| Compound | Symmetry | Theory | Remark | Electron effective mass [m0] |
|---|---|---|---|---|
| MgPb₄S₅ | R3m, #160 | rev-vdW-DF2 | - | 0.94 |
| Sr2MnWO6 | I4/m | HSE06 | not the ground state | 0.84 |
| Rb₂MgHgF₆ | Fm3̄m, #225 | LDA | - | 0.54 |
| BaGa2Se2Te2 | Cccm | PBEsol | - | 0.31 |